Calculated properties

r2SCAN meta-GGA run on Al₂Sr₁₀ClF₂₅ [Fd3̄m, #227] finished: number of electrons in occupied 3p states per Al atom = 0.5, occupied Al 3p band center relative to the valence band maximum = -3.98 eV, number of electrons in occupied 3p states per Cl atom = 5.8, occupied Cl 3p band center relative to the valence band maximum = -0.10 eV, number of electrons in occupied 2p states per F atom = 5.8, occupied F 2p band center relative to the valence band maximum = -1.93 eV
r²SCAN+U+rVV10 run on potassium silver copper chloride (K₂AgCu₂Cl₆) [C2/m, #12] finished: number of electrons in occupied 3p states per Cl atom = 5.6, E_F-referenced center of mass of the occupied Cl 3p partial DOS = -2.89 eV
r2SCAN meta-GGA run on La₈Si₅Sb [I4̄, #82] finished: number of electrons in occupied 5d states per La atom = 2.0, E_F-referenced center of mass of the occupied La 5d partial DOS = -2.05 eV, number of electrons in occupied 4f states per La atom = 0.1, E_F-referenced center of mass of the occupied La 4f partial DOS = -1.37 eV, number of electrons in occupied 3p states per Si atom = 3.0, E_F-referenced center of mass of the occupied Si 3p partial DOS = -1.55 eV
r2SCAN meta-GGA run on Ce-Ni-Al compound Ce₄Ni₆Al₂₃ [C2/m, #12] finished: number of electrons in occupied 3p states per Al atom = 2.1, E_F-referenced center of mass of the occupied Al 3p partial DOS = -3.63 eV
r2SCAN meta-GGA run on AuSb₂O₆ [P2₁/c, #14] finished: number of electrons in occupied 2p states per O atom = 5.0, E_F-referenced center of mass of the occupied O 2p partial DOS = -4.41 eV
r2SCAN meta-GGA run on Ba-Pd-Ga compound BaPd₃Ga [Cm, #8] finished: number of electrons in occupied 4p states per Ga atom = 2.2, E_F-referenced center of mass of the occupied Ga 4p partial DOS = -3.01 eV
r2SCAN meta-GGA run on Cs2Th(NO3)6 [P21/c] finished: number of electrons in occupied 5p states per Cs atom = 6.0, occupied Cs 5p band center relative to the valence band maximum = -5.22 eV, number of electrons in occupied 6d states per Th atom = 1.4, occupied Th 6d band center relative to the valence band maximum = -4.09 eV, number of electrons in occupied 5f states per Th atom = 0.6, occupied Th 5f band center relative to the valence band maximum = -1.92 eV
r2SCAN meta-GGA run on Ti4Rh2In5 [P2/m] finished: number of electrons in occupied 5p states per In atom = 2.3, E_F-referenced center of mass of the occupied In 5p partial DOS = -3.21 eV
r2SCAN meta-GGA run on samarium platinum germanide (SmPtGe₂) [Immm, #71] finished: number of electrons in occupied 4p states per Ge atom = 2.8, E_F-referenced center of mass of the occupied Ge 4p partial DOS = -3.58 eV
r2SCAN meta-GGA run on Sc₃GeN [Pm3̄m, #221] finished: number of electrons in occupied 3d states per Sc atom = 1.8, E_F-referenced center of mass of the occupied Sc 3d partial DOS = -2.67 eV, number of electrons in occupied 4s states per Ge atom = 1.4, E_F-referenced center of mass of the occupied Ge 4s partial DOS = -9.33 eV, number of electrons in occupied 4p states per Ge atom = 3.4, E_F-referenced center of mass of the occupied Ge 4p partial DOS = -3.10 eV
r2SCAN meta-GGA run on yttrium nickel rhodium arsenide (Y₂NiRh₄As₃) [P4̄m2, #115] finished: number of electrons in occupied 4d states per Y atom = 2.1, E_F-referenced center of mass of the occupied Y 4d partial DOS = -2.82 eV, number of electrons in occupied 3d states per Ni atom = 8.8, E_F-referenced center of mass of the occupied Ni 3d partial DOS = -1.87 eV, number of electrons in occupied 4d states per Rh atom = 8.3, E_F-referenced center of mass of the occupied Rh 4d partial DOS = -3.16 eV
r2SCAN meta-GGA run on actinium cobalt silicide (Ac₂CoSi₃) [Fmmm, #69] finished: number of electrons in occupied 3p states per Si atom = 2.9, E_F-referenced center of mass of the occupied Si 3p partial DOS = -2.99 eV
r²SCAN+rVV10 run on thallium silver mercury chloride (TlAgHg₂Cl₆) [C2/c, #15] finished: number of electrons in occupied 6s states per Tl atom = 2.0, occupied Tl 6s band center relative to the valence band maximum = -3.25 eV, number of electrons in occupied 6p states per Tl atom = 0.8, number of electrons in occupied 4d states per Ag atom = 9.9, occupied Ag 4d band center relative to the valence band maximum = -1.69 eV, number of electrons in occupied 5d states per Hg atom = 9.9
r2SCAN meta-GGA run on Zr6CoPd2 [P-62m] finished: number of electrons in occupied 4d states per Zr atom = 3.1, E_F-referenced center of mass of the occupied Zr 4d partial DOS = -1.71 eV, number of electrons in occupied 3d states per Co atom = 7.9, E_F-referenced center of mass of the occupied Co 3d partial DOS = -2.31 eV, number of electrons in occupied 4d states per Pd atom = 9.2, E_F-referenced center of mass of the occupied Pd 4d partial DOS = -3.63 eV
r2SCAN meta-GGA run on Sc5Ni4Ge6 [Immm] finished: number of electrons in occupied 3d states per Sc atom = 1.9, E_F-referenced center of mass of the occupied Sc 3d partial DOS = -2.20 eV, number of electrons in occupied 3d states per Ni atom = 8.9, E_F-referenced center of mass of the occupied Ni 3d partial DOS = -2.15 eV, number of electrons in occupied 4s states per Ge atom = 1.4, E_F-referenced center of mass of the occupied Ge 4s partial DOS = -9.33 eV
r2SCAN meta-GGA run on MgIrGe2 [Cmcm] finished: number of electrons in occupied 5d states per Ir atom = 8.2, E_F-referenced center of mass of the occupied Ir 5d partial DOS = -3.43 eV, number of electrons in occupied 4s states per Ge atom = 1.5, E_F-referenced center of mass of the occupied Ge 4s partial DOS = -9.14 eV, number of electrons in occupied 4p states per Ge atom = 3.0, E_F-referenced center of mass of the occupied Ge 4p partial DOS = -4.11 eV
r²SCAN+U run on thallium neptunium plutonium oxide (TlNpPuO₆) [C2/m, #12] finished: number of electrons in occupied 6s states per Tl atom = 1.9, occupied Tl 6s band center relative to the valence band maximum = -3.60 eV, number of electrons in occupied 6p states per Tl atom = 0.3, occupied Tl 6p band center relative to the valence band maximum = -2.63 eV, number of electrons in occupied 6d states per Np atom = 1.6, occupied Np 6d band center relative to the valence band maximum = -3.60 eV
r²SCAN+rVV10 run on Ru-Sn-Bi compound RuSn₆Bi₂ [P6̄2m, #189] finished: number of electrons in occupied 6s states per Bi atom = 1.8, E_F-referenced center of mass of the occupied Bi 6s partial DOS = -10.84 eV, number of electrons in occupied 6p states per Bi atom = 3.0, E_F-referenced center of mass of the occupied Bi 6p partial DOS = -3.06 eV
r²SCAN+rVV10 run on Ba-Pd-Sn-Bi compound Ba₂Pd₄SnBi₃ [P4̄m2, #115] finished: number of electrons in occupied 5p states per Ba atom = 6.0, E_F-referenced center of mass of the occupied Ba 5p partial DOS = -13.58 eV, number of electrons in occupied 4d states per Pd atom = 9.4, E_F-referenced center of mass of the occupied Pd 4d partial DOS = -3.00 eV, number of electrons in occupied 5s states per Sn atom = 1.6, E_F-referenced center of mass of the occupied Sn 5s partial DOS = -7.21 eV
r²SCAN+U run on lead actinium plutonium oxide (PbAcPuO₆) [P3̄1c, #163] finished: number of electrons in occupied 2p states per O atom = 4.5, occupied O 2p band center relative to the valence band maximum = -2.26 eV
r²SCAN+rVV10 run on thallium magnesium tin chloride (Tl₂MgSnCl₆) [P2₁/c, #14] finished: number of electrons in occupied 3p states per Cl atom = 5.5, occupied Cl 3p band center relative to the valence band maximum = -2.45 eV
r2SCAN meta-GGA run on lanthanum cobalt aluminum germanide (La₂CoAl₄Ge₂) [I4/mmm, #139] finished: number of electrons in occupied 3p states per Al atom = 2.0, E_F-referenced center of mass of the occupied Al 3p partial DOS = -3.74 eV, number of electrons in occupied 4s states per Ge atom = 1.3, E_F-referenced center of mass of the occupied Ge 4s partial DOS = -8.60 eV, number of electrons in occupied 4p states per Ge atom = 2.8, E_F-referenced center of mass of the occupied Ge 4p partial DOS = -2.79 eV
r²SCAN+rVV10 run on C6H8Br2O2S [P-1] finished: number of electrons in occupied 3p states per S atom = 1.7, occupied S 3p band center relative to the valence band maximum = -6.33 eV, number of electrons in occupied 4p states per Br atom = 5.1, occupied Br 4p band center relative to the valence band maximum = -1.48 eV
r²SCAN+rVV10 run on sodium actinium plutonium selenide (Na₃Ac₂PuSe₆) [C2/m, #12] finished: number of electrons in occupied 6d states per Ac atom = 1.8, number of electrons in occupied 5f states per Ac atom = 0.5, occupied Ac 5f band center relative to the valence band maximum = -2.57 eV, number of electrons in occupied 6d states per Pu atom = 2.0, number of electrons in occupied 5f states per Pu atom = 5.3, occupied Pu 5f band center relative to the valence band maximum = -0.59 eV
r2SCAN meta-GGA run on calcium gold sulfide (Ca₆Au₂S) [P2₁/c, #14] finished: number of electrons in occupied 5d states per Au atom = 9.9, E_F-referenced center of mass of the occupied Au 5d partial DOS = -4.77 eV, number of electrons in occupied 3p states per S atom = 5.5, E_F-referenced center of mass of the occupied S 3p partial DOS = -4.44 eV
r2SCAN meta-GGA run on Ca4Zn3Ga [R-3m] finished: number of electrons in occupied 3d states per Zn atom = 10, E_F-referenced center of mass of the occupied Zn 3d partial DOS = -7.20 eV, number of electrons in occupied 4s states per Ga atom = 1.7, E_F-referenced center of mass of the occupied Ga 4s partial DOS = -5.75 eV, number of electrons in occupied 4p states per Ga atom = 3.5, E_F-referenced center of mass of the occupied Ga 4p partial DOS = -1.25 eV
r2SCAN meta-GGA run on LaCeBeN3 [P21/m] finished: number of electrons in occupied 4f states per Ce atom = 0.9, occupied Ce 4f band center relative to the valence band maximum = -0.96 eV, number of electrons in occupied 2p states per N atom = 4.0, occupied N 2p band center relative to the valence band maximum = -1.78 eV
r2SCAN meta-GGA run on magnesium platinum tin phosphide (MgPt₇Sn₂P₂) [I4/mmm, #139] finished: number of electrons in occupied 3p states per P atom = 3.4, E_F-referenced center of mass of the occupied P 3p partial DOS = -4.94 eV
r2SCAN meta-GGA run on Rh-Pt compound RhPt₂ [Immm, #71] finished: number of electrons in occupied 4d states per Rh atom = 8.1, E_F-referenced center of mass of the occupied Rh 4d partial DOS = -2.81 eV, number of electrons in occupied 5d states per Pt atom = 8.9, E_F-referenced center of mass of the occupied Pt 5d partial DOS = -3.57 eV
r2SCAN meta-GGA run on Ba-Ag-Au-Zn compound Ba₂Ag₄AuZn₃ [P4̄m2, #115] finished: number of electrons in occupied 5p states per Ba atom = 6.0, E_F-referenced center of mass of the occupied Ba 5p partial DOS = -13.92 eV, number of electrons in occupied 4d states per Ag atom = 9.9, E_F-referenced center of mass of the occupied Ag 4d partial DOS = -5.04 eV, number of electrons in occupied 5d states per Au atom = 9.8, E_F-referenced center of mass of the occupied Au 5d partial DOS = -4.37 eV
r2SCAN meta-GGA run on rhodium iridium boride (RhIr₂B₂) [P2₁/m, #11] finished: number of electrons in occupied 4d states per Rh atom = 8.2, E_F-referenced center of mass of the occupied Rh 4d partial DOS = -2.75 eV, number of electrons in occupied 5d states per Ir atom = 7.8, E_F-referenced center of mass of the occupied Ir 5d partial DOS = -3.97 eV, number of electrons in occupied 2p states per B atom = 2.5, E_F-referenced center of mass of the occupied B 2p partial DOS = -5.51 eV
r²SCAN+rVV10 run on cobalt tantalum sulfide (Co₂TaS₃) [P2₁/m, #11] finished: number of electrons in occupied 3d states per Co atom = 7.7, E_F-referenced center of mass of the occupied Co 3d partial DOS = -2.64 eV, number of electrons in occupied 5d states per Ta atom = 3.9, number of electrons in occupied 3p states per S atom = 4.5, E_F-referenced center of mass of the occupied S 3p partial DOS = -4.77 eV